Crystal, Space group, System, Method, Result
Zr2ZnGa3, "R-3m, No. 166", -, M06-SX, electronic density of states near the Fermi level (within about 0.4 eV) 0.307 states/eV per atom
Ru2Rh, P-3m1, "neutral Ru vacancy (next to 12 Ru), 54-atom cell", HSE06, electronic density of states near the Fermi level (within about 0.4 eV) 0.809 states/eV per atom
In6P2As3Sb, "P3m1, No. 156", "Sn incorporated on the P sublattice (site 1 of 2), sublattice concentration 1/6", PBEsol, electronic density of states near the Fermi level (within about 0.4 eV) 0.462 states/eV per atom
Sr2CaPt7Al2, "R-3m, No. 166", "Cd incorporated on the Al sublattice, x_Cd = 25%", PBEsol, electronic density of states near the Fermi level (within about 0.4 eV) 0.449 states/eV per atom
RuSn2, "I4/mcm, No. 140", "Pt incorporated on the Sn sublattice, sublattice concentration 1/16", HSE06, electronic density of states near the Fermi level (within about 0.4 eV) 0.438 states/eV per atom
YNiAlGa, "Cmc2_1, No. 36", -, HISS, electronic density of states near the Fermi level (within about 0.4 eV) 0.317 states/eV per atom; G_H 62.76 GPa; Hill Young's modulus E_H 155.9 GPa; ν (Hill average) 0.242; longitudinal wave velocity of the polycrystalline aggregate 5.606 km/s; transverse acoustic velocity v_T in polycrystalline form 3.271 km/s
La2ZnSi, P21/m, "neutral C interstitial, 32-atom cell", BEEF-vdW, electronic density of states near the Fermi level (within about 0.4 eV) 0.957 states/eV per atom
IrCo11, "P-6m2, No. 187", -, TM, electronic density of states near the Fermi level (within about 0.4 eV) 0.951 states/eV per atom; near-E_F spin polarization -49.49 %; largest single-site spin moment (m_max) 1.717 μ_B
ScTiIr, "P31m, No. 157", -, TPSS, electronic density of states near the Fermi level (within about 0.4 eV) 1.077 states/eV per atom
Ba4AgIn, "P4/mmm, No. 123", "Cu incorporated on the Ag sublattice, sublattice concentration 1/4", PBEsol, electronic density of states near the Fermi level (within about 0.4 eV) 1.031 states/eV per atom
MnCo3, R-3m, -, HLE17, electronic density of states near the Fermi level (within about 0.4 eV) 0.945 states/eV per atom; near-E_F spin polarization -75.65 %
La3Ag3In, "P-1, No. 2", "Au incorporated on the Ag sublattice (next to 1 Ag, 1 In and 7 La), sublattice concentration 1/12", N12, electronic density of states near the Fermi level (within about 0.4 eV) 1.305 states/eV per atom
Ni2AgIn, P-3m1, -, N12, electronic density of states near the Fermi level (within about 0.4 eV) 0.823 states/eV per atom
Ti3NbRu3Co, "Amm2, No. 38", -, LDA, electronic density of states near the Fermi level (within about 0.4 eV) 0.796 states/eV per atom; near-E_F spin polarization 5.51 %; largest single-site spin moment (m_max) 0.666 μ_B
Bi3TeSe3, "P2_1/m, No. 11", -, r2SCAN, electronic density of states near the Fermi level (within about 0.4 eV) 0.323 states/eV per atom
La3Ti4O12, "Amm2, No. 38", "neutral La-site vacancy (site 1 of 3), 38-atom host supercell", r2SCAN, electronic density of states near the Fermi level (within about 0.4 eV) 0.392 states/eV per atom